Simulation summary

Task: estimate the r2SCAN+rVV10 result for the reaction Hf-N + HCl → Hf-Cl + H-N of one molecule with one Hf-N bond in amorphous-phase Hf2Si2O5N2 (at one 2.17 Å bond picked as typical, with the attacked Hf bonded to 3 N and 5 O, and the leaving N to 1 Si and 3 Hf at angles of 90°, 109° and 125° to the bond, before the molecule comes) (remark: a learned potential made the glass).
Answer: Bader charge of the attacked Hf 2.52 e and Bader charge of the leaving N -1.97 e

Task: estimate the r2SCAN+rVV10 result for the reaction Hf-O + HBr → Hf-Br + H-O of one molecule with one Hf-O bond in amorphous-phase HfSiO4 (at one 2.11 Å bond picked as typical, with the attacked Hf bonded to 6 O, and the leaving O to 1 Si and 2 Hf at angles of 92° and 135° to the bond, before the molecule comes) (remark: a learned potential made the glass).
Answer: Bader charge of the attacked Hf 2.69 e and Bader charge of the leaving O -1.49 e

Task: estimate the r2SCAN+rVV10 result for the reaction Hf-O + H2 → Hf-H + H-O of one molecule with one Hf-O bond in amorphous HfAl2O5 (at one 2.07 Å bond picked for a low product, with the attacked Hf bonded to 7 O, and the leaving O to 2 Al and 1 Hf at angles of 103° and 104° to the bond, before the molecule comes) (remark: a learned potential made the glass).
Answer: Bader charge of the attacked Hf 2.62 e and Bader charge of the leaving O -1.53 e

Task: estimate the r2SCAN+rVV10 result for the reaction Hf-O + NH3 → Hf-NH2 + H-O of one molecule with one Hf-O bond in amorphous-phase La2Hf2O7 (representative Hf–O bond of 2.02 Å, attacked Hf 6-coordinated by O, leaving O bonded to 2 Hf and 1 La at 104° and 138° to the bond, reactant complex with the molecule alongside) (remark: a learned potential made the glass; other bonds change too).
Answer: Bader charge of the attacked Hf 2.60 e, Bader charge of the leaving O -1.34 e, Bader charge of the molecule's N -1.33 e and Bader charge of the transferred H 0.48 e